compound & space group & theory & magnetic moment per atom [μB per atom] \\
\hline
Rb$_{4}$Sr(O$_{2}$)$_{3}$ & P-6, No. 174 & r2SCAN meta-GGA & 0.0 \\
double perovskite Ba$_{2}$LuNbO$_{6}$ & - & r2SCANh & 0.0 \\